## CsRbK2OBr2 in I4mm
r²SCAN+rVV10 results
average Cs Bader charge: 0.78 e
average Rb Bader charge: 0.81 e
average K Bader charge: 0.80 e
average O Bader charge: -1.50 e
average Br Bader charge: -0.84 e

## Ta2CrSi6 in C222
r²SCAN results
average Ta Bader charge: 0.90 e
average Cr Bader charge: 0.61 e
average Si Bader charge: -0.40 e

## Cs4Y3UTe8 in R-3m
r²SCAN+rVV10 results
average Cs Bader charge: 0.75 e
average Y Bader charge: 1.89 e
average U Bader charge: 1.72 e
average Te Bader charge: -1.30 e

## LiEuH3 in Pm-3m
r²SCAN results
average Li Bader charge: 0.85 e
average Eu Bader charge: 1.39 e
average H Bader charge: -0.75 e